Calculations on the (101) surface of Zr4In2N (I41/amd) (8.7 Å film) with DFT-PBEsol yield a density of states within about 0.2 eV of the Fermi energy of 0.917 states/eV per atom.

Calculations on a (110) slab of CuNiRu2 (P4/mmm) (t_film = 9.0 Å) with r²SCAN+rVV10 yield a density of states within about 0.2 eV of the Fermi energy of 1.325 states/eV per atom.

With r²SCAN+D3(BJ)-ATM, we obtain for In3Ag7 (C2/m) a density of states within about 0.2 eV of the Fermi energy of 0.254 states/eV per atom.

Calculations on a (110) slab of AgY2Se (Cmcm) (t_film = 3.9 Å) with HSEsol yield a density of states within about 0.2 eV of the Fermi energy of 0.939 states/eV per atom.

Calculations on a (10-10) slab of AgPt2 (P-3m1) (t_film = 11.9 Å) with HISS yield a density of states within about 0.2 eV of the Fermi energy of 0.532 states/eV per atom.

Calculations on a (001) slab of GaTi4S8 (F-43m) (t_film = 4.9 Å) with DFT (LDA) yield a density of states within about 0.2 eV of the Fermi energy of 0.873 states/eV per atom.

With DFT-PBEsol, we obtain for a (101) film of TaRu3Ge2 (about 11 Å thick (on the ordered crystal's own axes), with Pd for the outermost Ru) a density of states within about 0.2 eV of the Fermi energy of 0.555 states/eV per atom.

With TM, we obtain for a (11-20) film of MgScIr2Ga2 (about 9 Å thick) (remark: doubtful) a density of states within about 0.2 eV of the Fermi energy of 0.442 states/eV per atom.

Calculations on a (110) slab of AlRh2Ta (P4/mmm) (t_film = 10.2 Å) with DFT-PBEsol yield a density of states within about 0.2 eV of the Fermi energy of 0.684 states/eV per atom.

With DFT-HSE06, we obtain for Au8Pd (I4/mmm) a density of states within about 0.2 eV of the Fermi energy of 0.235 states/eV per atom.

With DFT-PBEsol, we obtain for Cu2PtCo (I4/mmm) a density of states within about 0.2 eV of the Fermi energy of 1.382 states/eV per atom, an average vF of 2.266 10⁵ m/s, a spin polarization P close to the Fermi level of -75.24 % and a maximum site-projected spin moment of 1.705 μ_B.

Calculations on a (110) slab of WTa4C5 (I4/mmm) (t_film = 8.8 Å) with DFT-r2SCAN yield a density of states within about 0.2 eV of the Fermi energy of 0.373 states/eV per atom.

With DFT-HSE06, we obtain for a (110) slab of WFe5Si4 (P4/mmm) (t_film = 3.8 Å) a density of states within about 0.2 eV of the Fermi energy of 0.322 states/eV per atom, a spin polarization P close to the Fermi level of 47.26 % and a maximum site-projected spin moment of 2.897 μ_B.

With DFT-PBEsol, we obtain for Al2PdPtBa (Cmme) (remark: doubtful: it relaxed to a cell whose proportions differ from the given one's by over 8%) a density of states within about 0.2 eV of the Fermi energy of 0.627 states/eV per atom, a Hill shear modulus of 20.87 GPa, a Young's modulus (Voigt–Reuss–Hill average) of 58.03 GPa, an elastic tensor component C11 of 116.0 GPa, an elastic tensor component C12 of 71.20 GPa and an elastic tensor component C13 of 75.39 GPa.

With HISS, we obtain for a (101) slab of CrSi (P4/nmm) (t_film = 10.3 Å) a density of states within about 0.2 eV of the Fermi energy of 0.307 states/eV per atom.

Calculations on Y5AuTe4 (I4/m) with DFT-r2SCAN yield a density of states within about 0.2 eV of the Fermi energy of 0.326 states/eV per atom.

With DFT-PBEsol, we obtain for a (110) film of EuIn4 (about 9 Å thick) a density of states within about 0.2 eV of the Fermi energy of 0.804 states/eV per atom, a spin polarization P close to the Fermi level of 39.09 % and a maximum site-projected spin moment of 6.929 μ_B.

With BEEF-vdW, we obtain for a (110) slab of PtMo2Ti3 (P4/mmm) (t_film = 6.7 Å) a density of states within about 0.2 eV of the Fermi energy of 1.286 states/eV per atom.

With BLYP, we obtain for a (10-10) slab of Sn3Ni (P63/m) (t_film = 12.2 Å) a density of states within about 0.2 eV of the Fermi energy of 0.438 states/eV per atom.

With TM, we obtain for a (11-20) slab of Ga2Ni2LaMg (P-3m1) (t_film = 8.4 Å) a density of states within about 0.2 eV of the Fermi energy of 0.778 states/eV per atom.

Calculations on Ga2V3 (P4/mbm) with BEEF-vdW yield a density of states within about 0.2 eV of the Fermi energy of 0.549 states/eV per atom.

Calculations on a (100) slab of AlTaY (P4/nmm) (t_film = 10.1 Å) with DFT-r2SCAN yield a density of states within about 0.2 eV of the Fermi energy of 0.980 states/eV per atom.

With r²SCAN+SOC, we obtain for a (10-10) slab of MoHf5N6 (P-62m) (t_film = 13.8 Å) a density of states within about 0.2 eV of the Fermi energy of 0.399 states/eV per atom.

Calculations on the (100) surface of LaScRhSi2 (I-4m2) (4.2 Å film) with DFT (LDA) (remark: doubtful) yield a density of states within about 0.2 eV of the Fermi energy of 0.769 states/eV per atom.

With rev-vdW-DF2, we obtain for a (010) slab of MoTi4 (P21/m) (t_film = 4.4 Å) a density of states within about 0.2 eV of the Fermi energy of 1.325 states/eV per atom.

With DFT-PBEsol, we obtain for a (100)-oriented slab of Al2Zn2Sr (slab thickness of about 8 Å, indexed in the ordered cell, Al atoms nearest the surface replaced with In) (remark: doubtful) a density of states within about 0.2 eV of the Fermi energy of 0.555 states/eV per atom.

With WC+SOC, we obtain for a (111) slab of In2Rh (Fm-3m) (t_film = 14.5 Å) (remark: doubtful) a density of states within about 0.2 eV of the Fermi energy of 0.606 states/eV per atom.

Calculations on the (110) surface of TiMo2Al (F-43m) (8.8 Å film) with DFT-r2SCAN yield a density of states within about 0.2 eV of the Fermi energy of 0.679 states/eV per atom.

Calculations on AlTi (Pmma) with r²SCAN+D3(BJ)-ATM yield a density of states within about 0.2 eV of the Fermi energy of 0.988 states/eV per atom.

With HISS, we obtain for a (101) slab of Cu4Mg2Ca (I4/mcm) (t_film = 11.1 Å) a density of states within about 0.2 eV of the Fermi energy of 0.319 states/eV per atom.

With DFT-r2SCAN, we obtain for a (001) slab of Pd8Pt2Rh (C2/m) (t_film = 5.9 Å) a density of states within about 0.2 eV of the Fermi energy of 1.945 states/eV per atom.

With DFT-PBEsol, we obtain for a (010) slab of CrTiHf2C4 (C2/m) (t_film = 7.8 Å) a density of states within about 0.2 eV of the Fermi energy of 0.397 states/eV per atom, a maximum site-projected spin moment of 0.000 μ_B and a spin polarization P close to the Fermi level of 0.15 %.